Simulation summary

r2SCAN run on La₃Sc₅O₁₂ in Ia-3d, cubic finished: polaron-renormalized hole effective mass = 5.8 mₑ
r2SCAN+rVV10 and r2SCAN run on Sr₂Ca₂Bi₂S in I4/mmm, tetragonal finished: polaron-renormalized hole effective mass = 0.55 mₑ
r2SCAN+rVV10 and r2SCAN run on AgInGa₄Te₈ in C2, monoclinic finished: polaron-renormalized hole effective mass = 0.42 mₑ
r2SCAN run on SrEr₂S₄ in Pnma, orthorhombic finished: polaron-renormalized hole effective mass = 1.7 mₑ
r2SCAN run on Cd₂OS in Cm, monoclinic finished: polaron-renormalized hole effective mass = 1.2 mₑ
r2SCAN+rVV10 and r2SCAN run on Hg2GeSe4 in I-4 finished: polaron-renormalized hole effective mass = 0.72 mₑ
r2SCAN run on La4O4S3 in Amm2 finished: polaron-renormalized hole effective mass = 4.3 mₑ
r2SCAN run on Mg₂C₃ (magnesium sesquicarbide) in Pnnm, orthorhombic finished: polaron-renormalized hole effective mass = 2.2 mₑ
r2SCAN run on Cu₂AlBSe₄ in I-4, tetragonal finished: polaron-renormalized hole effective mass = 0.83 mₑ
r2SCAN run on wurtzite-derived Mg₂SbN₃ finished: polaron-renormalized hole effective mass = 1.8 mₑ
r2SCAN run on HgBeS₂ in I-42d, tetragonal finished: polaron-renormalized hole effective mass = 1.0 mₑ
r2SCAN run on Cu₂CdSiSe₂S₂ in Fmm2, orthorhombic finished: polaron-renormalized hole effective mass = 0.89 mₑ